{"formula": "isolated H⁰–Cu⁰ atom pair", "case": "lowest electronic state found, classical scattering by the repulsive part of the potential, by centre-of-mass energy", "xc": "scalar-relativistic LDA", "remark": "not checked against measurements", "cross section for momentum transfer at an energy of 100 eV [Å²]": 0.711, "cross section for momentum transfer at an energy of 300 eV [Å²]": 0.340, "cross section for momentum transfer at an energy of 1000 eV [Å²]": 0.125, "cross section for momentum transfer at an energy of 3000 eV [Å²]": 0.0379}
{"formula": "an isolated pair of neutral Mg and Xe atoms", "case": "lowest electronic state found, classical scattering by the repulsive part of the potential, by centre-of-mass energy", "xc": "scalar-relativistic Hartree-Fock", "remark": "not checked against measurements", "cross section for momentum transfer at an energy of 100 eV [Å²]": 4.29, "cross section for momentum transfer at an energy of 300 eV [Å²]": 2.40, "cross section for momentum transfer at an energy of 1000 eV [Å²]": 1.20, "cross section for momentum transfer at an energy of 3000 eV [Å²]": 0.557}
{"formula": "an isolated pair of neutral Mg and S atoms", "case": "lowest electronic state found, classical scattering by the repulsive part of the potential, by centre-of-mass energy", "xc": "scalar-relativistic MP2", "remark": "not checked against measurements", "cross section for momentum transfer at an energy of 100 eV [Å²]": 2.67, "cross section for momentum transfer at an energy of 300 eV [Å²]": 1.43, "cross section for momentum transfer at an energy of 1000 eV [Å²]": 0.663, "cross section for momentum transfer at an energy of 3000 eV [Å²]": 0.263}
{"formula": "an isolated pair of neutral Sc and Rh atoms", "case": "lowest electronic state found, classical scattering by the repulsive part of the potential, by centre-of-mass energy", "xc": "scalar-relativistic CCSD(T)", "remark": "not checked against measurements", "cross section for momentum transfer at an energy of 100 eV [Å²]": 3.67, "cross section for momentum transfer at an energy of 300 eV [Å²]": 2.38, "cross section for momentum transfer at an energy of 1000 eV [Å²]": 1.34, "cross section for momentum transfer at an energy of 3000 eV [Å²]": 0.680}
{"formula": "isolated Zr⁰–Sn⁰ atom pair", "case": "lowest electronic state found, classical scattering by the repulsive part of the potential, by centre-of-mass energy", "xc": "scalar-relativistic r2SCAN", "remark": "not checked against measurements", "cross section for momentum transfer at an energy of 100 eV [Å²]": 5.37, "cross section for momentum transfer at an energy of 300 eV [Å²]": 3.33, "cross section for momentum transfer at an energy of 1000 eV [Å²]": 1.86, "cross section for momentum transfer at an energy of 3000 eV [Å²]": 0.994}
{"formula": "isolated In⁰–Sb⁰ atom pair", "case": "lowest electronic state found, classical scattering by the repulsive part of the potential, by centre-of-mass energy", "xc": "scalar-relativistic Hartree-Fock", "remark": "not checked against measurements", "cross section for momentum transfer at an energy of 100 eV [Å²]": 5.52, "cross section for momentum transfer at an energy of 300 eV [Å²]": 3.62, "cross section for momentum transfer at an energy of 1000 eV [Å²]": 2.06, "cross section for momentum transfer at an energy of 3000 eV [Å²]": 1.11}
{"formula": "isolated Cr⁰–Hf⁰ atom pair", "case": "lowest electronic state found, classical scattering by the repulsive part of the potential, by centre-of-mass energy", "xc": "scalar-relativistic PBE0", "remark": "not checked against measurements", "cross section for momentum transfer at an energy of 100 eV [Å²]": 3.83, "cross section for momentum transfer at an energy of 300 eV [Å²]": 2.52, "cross section for momentum transfer at an energy of 1000 eV [Å²]": 1.48, "cross section for momentum transfer at an energy of 3000 eV [Å²]": 0.807}
{"formula": "isolated Fe⁰–Te⁰ atom pair", "case": "lowest electronic state found, classical scattering by the repulsive part of the potential, by centre-of-mass energy", "xc": "scalar-relativistic PBE0", "remark": "not checked against measurements", "cross section for momentum transfer at an energy of 100 eV [Å²]": 4.47, "cross section for momentum transfer at an energy of 300 eV [Å²]": 2.81, "cross section for momentum transfer at an energy of 1000 eV [Å²]": 1.49, "cross section for momentum transfer at an energy of 3000 eV [Å²]": 0.791}
{"formula": "isolated Ne⁰–Nb⁰ atom pair", "case": "lowest electronic state found, classical scattering by the repulsive part of the potential, by centre-of-mass energy", "xc": "scalar-relativistic PBE0", "remark": "not checked against measurements", "cross section for momentum transfer at an energy of 100 eV [Å²]": 3.09, "cross section for momentum transfer at an energy of 300 eV [Å²]": 1.77, "cross section for momentum transfer at an energy of 1000 eV [Å²]": 0.899, "cross section for momentum transfer at an energy of 3000 eV [Å²]": 0.413}
{"formula": "isolated Sn⁰–Te⁰ atom pair", "case": "lowest electronic state found, classical scattering by the repulsive part of the potential, by centre-of-mass energy", "xc": "scalar-relativistic CCSD(T)", "remark": "not checked against measurements", "cross section for momentum transfer at an energy of 100 eV [Å²]": 5.64, "cross section for momentum transfer at an energy of 300 eV [Å²]": 3.68}
{"formula": "isolated Zr⁰–Bi⁰ atom pair", "case": "lowest electronic state found, classical scattering by the repulsive part of the potential, by centre-of-mass energy", "xc": "scalar-relativistic r2SCAN", "remark": "not checked against measurements", "cross section for momentum transfer at an energy of 100 eV [Å²]": 5.92, "cross section for momentum transfer at an energy of 300 eV [Å²]": 3.73, "cross section for momentum transfer at an energy of 1000 eV [Å²]": 2.10, "cross section for momentum transfer at an energy of 3000 eV [Å²]": 1.16}
{"formula": "isolated Te⁰–La⁰ atom pair", "case": "lowest electronic state found, classical scattering by the repulsive part of the potential, by centre-of-mass energy", "xc": "scalar-relativistic LDA", "remark": "not checked against measurements", "cross section for momentum transfer at an energy of 100 eV [Å²]": 6.30, "cross section for momentum transfer at an energy of 300 eV [Å²]": 3.90, "cross section for momentum transfer at an energy of 1000 eV [Å²]": 2.14, "cross section for momentum transfer at an energy of 3000 eV [Å²]": 1.14}
{"formula": "isolated Ca⁰–Ga⁰ atom pair", "case": "lowest electronic state found, classical scattering by the repulsive part of the potential, by centre-of-mass energy", "xc": "scalar-relativistic PBE0", "remark": "not checked against measurements", "cross section for momentum transfer at an energy of 100 eV [Å²]": 3.70, "cross section for momentum transfer at an energy of 300 eV [Å²]": 2.11, "cross section for momentum transfer at an energy of 1000 eV [Å²]": 1.06, "cross section for momentum transfer at an energy of 3000 eV [Å²]": 0.532}
{"formula": "an isolated pair of neutral Be and I atoms", "case": "lowest electronic state found, classical scattering by the repulsive part of the potential, by centre-of-mass energy", "xc": "scalar-relativistic r2SCAN", "remark": "not checked against measurements; the basis may hold a barely bound electron too tightly", "cross section for momentum transfer at an energy of 3000 eV [Å²]": 0.256}
{"formula": "isolated Be⁰–Hf⁰ atom pair", "case": "lowest electronic state found, classical scattering by the repulsive part of the potential, by centre-of-mass energy", "xc": "scalar-relativistic PBE0", "remark": "not checked against measurements", "cross section for momentum transfer at an energy of 100 eV [Å²]": 2.35, "cross section for momentum transfer at an energy of 300 eV [Å²]": 1.31, "cross section for momentum transfer at an energy of 1000 eV [Å²]": 0.610, "cross section for momentum transfer at an energy of 3000 eV [Å²]": 0.269}
{"formula": "isolated F⁰–Fe⁰ atom pair", "case": "lowest electronic state found, classical scattering by the repulsive part of the potential, by centre-of-mass energy", "xc": "scalar-relativistic ωB97M-V", "remark": "not checked against measurements", "cross section for momentum transfer at an energy of 100 eV [Å²]": 2.20, "cross section for momentum transfer at an energy of 300 eV [Å²]": 1.24, "cross section for momentum transfer at an energy of 1000 eV [Å²]": 0.620, "cross section for momentum transfer at an energy of 3000 eV [Å²]": 0.277}
{"formula": "isolated Cd⁰–Ir⁰ atom pair", "case": "lowest electronic state found, classical scattering by the repulsive part of the potential, by centre-of-mass energy", "xc": "scalar-relativistic Hartree-Fock", "remark": "not checked against measurements", "cross section for momentum transfer at an energy of 100 eV [Å²]": 5.60, "cross section for momentum transfer at an energy of 300 eV [Å²]": 3.60, "cross section for momentum transfer at an energy of 1000 eV [Å²]": 2.08, "cross section for momentum transfer at an energy of 3000 eV [Å²]": 1.18}
{"formula": "an isolated pair of neutral Rb and Sb atoms", "case": "lowest electronic state found, classical scattering by the repulsive part of the potential, by centre-of-mass energy", "xc": "scalar-relativistic PBE0", "remark": "not checked against measurements", "cross section for momentum transfer at an energy of 100 eV [Å²]": 5.47, "cross section for momentum transfer at an energy of 300 eV [Å²]": 3.34, "cross section for momentum transfer at an energy of 1000 eV [Å²]": 1.83, "cross section for momentum transfer at an energy of 3000 eV [Å²]": 0.961}
{"formula": "isolated Sn⁰–I⁰ atom pair", "case": "lowest electronic state found, classical scattering by the repulsive part of the potential, by centre-of-mass energy", "xc": "scalar-relativistic LDA", "remark": "not checked against measurements", "cross section for momentum transfer at an energy of 100 eV [Å²]": 5.74, "cross section for momentum transfer at an energy of 300 eV [Å²]": 3.70, "cross section for momentum transfer at an energy of 1000 eV [Å²]": 2.10, "cross section for momentum transfer at an energy of 3000 eV [Å²]": 1.13}
{"formula": "an isolated pair of neutral Cd and Ta atoms", "case": "lowest electronic state found, classical scattering by the repulsive part of the potential, by centre-of-mass energy", "xc": "scalar-relativistic PBE0", "remark": "not checked against measurements", "cross section for momentum transfer at an energy of 100 eV [Å²]": 5.30, "cross section for momentum transfer at an energy of 300 eV [Å²]": 3.42, "cross section for momentum transfer at an energy of 1000 eV [Å²]": 2.00, "cross section for momentum transfer at an energy of 3000 eV [Å²]": 1.13}
{"formula": "isolated Ca⁰–Xe⁰ atom pair", "case": "lowest electronic state found, classical scattering by the repulsive part of the potential, by centre-of-mass energy", "xc": "scalar-relativistic Hartree-Fock", "remark": "not checked against measurements", "cross section for momentum transfer at an energy of 100 eV [Å²]": 5.50, "cross section for momentum transfer at an energy of 300 eV [Å²]": 3.11, "cross section for momentum transfer at an energy of 1000 eV [Å²]": 1.50, "cross section for momentum transfer at an energy of 3000 eV [Å²]": 0.737}
{"formula": "isolated Cl⁰–Ag⁰ atom pair", "case": "lowest electronic state found, classical scattering by the repulsive part of the potential, by centre-of-mass energy", "xc": "scalar-relativistic CCSD(T)", "remark": "not checked against measurements", "cross section for momentum transfer at an energy of 100 eV [Å²]": 3.83, "cross section for momentum transfer at an energy of 300 eV [Å²]": 2.39, "cross section for momentum transfer at an energy of 1000 eV [Å²]": 1.29, "cross section for momentum transfer at an energy of 3000 eV [Å²]": 0.627}
{"formula": "an isolated pair of neutral Ti and Se atoms", "case": "lowest electronic state found, classical scattering by the repulsive part of the potential, by centre-of-mass energy", "xc": "scalar-relativistic MP2", "remark": "not checked against measurements; less sure, as one determinant describes the pair poorly", "cross section for momentum transfer at an energy of 100 eV [Å²]": 3.89, "cross section for momentum transfer at an energy of 300 eV [Å²]": 2.36, "cross section for momentum transfer at an energy of 1000 eV [Å²]": 1.17, "cross section for momentum transfer at an energy of 3000 eV [Å²]": 0.585}
{"formula": "isolated Sb⁰–Os⁰ atom pair", "case": "lowest electronic state found, classical scattering by the repulsive part of the potential, by centre-of-mass energy", "xc": "scalar-relativistic ωB97M-V", "remark": "not checked against measurements", "cross section for momentum transfer at an energy of 100 eV [Å²]": 5.68, "cross section for momentum transfer at an energy of 300 eV [Å²]": 3.72, "cross section for momentum transfer at an energy of 1000 eV [Å²]": 2.14, "cross section for momentum transfer at an energy of 3000 eV [Å²]": 1.21}
{"formula": "an isolated pair of neutral In and W atoms", "case": "lowest electronic state found, classical scattering by the repulsive part of the potential, by centre-of-mass energy", "xc": "scalar-relativistic r2SCAN", "remark": "not checked against measurements", "cross section for momentum transfer at an energy of 100 eV [Å²]": 5.51, "cross section for momentum transfer at an energy of 300 eV [Å²]": 3.54, "cross section for momentum transfer at an energy of 1000 eV [Å²]": 2.04, "cross section for momentum transfer at an energy of 3000 eV [Å²]": 1.15}
{"formula": "an isolated pair of neutral Be and Sc atoms", "case": "lowest electronic state found, classical scattering by the repulsive part of the potential, by centre-of-mass energy", "xc": "scalar-relativistic PBE0", "remark": "not checked against measurements", "cross section for momentum transfer at an energy of 100 eV [Å²]": 1.85, "cross section for momentum transfer at an energy of 300 eV [Å²]": 0.914, "cross section for momentum transfer at an energy of 1000 eV [Å²]": 0.357, "cross section for momentum transfer at an energy of 3000 eV [Å²]": 0.131}
{"formula": "isolated Y⁰–W⁰ atom pair", "case": "lowest electronic state found, classical scattering by the repulsive part of the potential, by centre-of-mass energy", "xc": "scalar-relativistic ωB97M-V", "remark": "not checked against measurements", "cross section for momentum transfer at an energy of 100 eV [Å²]": 4.90, "cross section for momentum transfer at an energy of 300 eV [Å²]": 3.23, "cross section for momentum transfer at an energy of 1000 eV [Å²]": 1.87, "cross section for momentum transfer at an energy of 3000 eV [Å²]": 1.03}
{"formula": "an isolated pair of neutral W and Tl atoms", "case": "lowest electronic state found, classical scattering by the repulsive part of the potential, by centre-of-mass energy", "xc": "scalar-relativistic LDA", "remark": "not checked against measurements", "cross section for momentum transfer at an energy of 100 eV [Å²]": 5.83, "cross section for momentum transfer at an energy of 300 eV [Å²]": 3.82, "cross section for momentum transfer at an energy of 1000 eV [Å²]": 2.27, "cross section for momentum transfer at an energy of 3000 eV [Å²]": 1.33}
{"formula": "an isolated pair of neutral Ga atoms", "case": "lowest electronic state found, classical scattering by the repulsive part of the potential, by centre-of-mass energy", "xc": "scalar-relativistic r2SCAN", "remark": "not checked against measurements", "cross section for momentum transfer at an energy of 100 eV [Å²]": 3.65, "cross section for momentum transfer at an energy of 300 eV [Å²]": 2.33, "cross section for momentum transfer at an energy of 1000 eV [Å²]": 1.27, "cross section for momentum transfer at an energy of 3000 eV [Å²]": 0.646}
{"formula": "an isolated pair of neutral O and Pt atoms", "case": "lowest electronic state found, classical scattering by the repulsive part of the potential, by centre-of-mass energy", "xc": "scalar-relativistic LDA", "remark": "not checked against measurements", "cross section for momentum transfer at an energy of 100 eV [Å²]": 2.81, "cross section for momentum transfer at an energy of 300 eV [Å²]": 1.78, "cross section for momentum transfer at an energy of 1000 eV [Å²]": 0.952, "cross section for momentum transfer at an energy of 3000 eV [Å²]": 0.465}
{"formula": "an isolated pair of neutral B and Rh atoms", "case": "lowest electronic state found, classical scattering by the repulsive part of the potential, by centre-of-mass energy", "xc": "scalar-relativistic LDA", "remark": "not checked against measurements", "cross section for momentum transfer at an energy of 100 eV [Å²]": 2.22, "cross section for momentum transfer at an energy of 300 eV [Å²]": 1.33, "cross section for momentum transfer at an energy of 1000 eV [Å²]": 0.617, "cross section for momentum transfer at an energy of 3000 eV [Å²]": 0.268}
{"formula": "isolated S⁰–In⁰ atom pair", "case": "lowest electronic state found, classical scattering by the repulsive part of the potential, by centre-of-mass energy", "xc": "scalar-relativistic Hartree-Fock", "remark": "not checked against measurements; the basis may hold a barely bound electron too tightly", "cross section for momentum transfer at an energy of 3000 eV [Å²]": 0.624}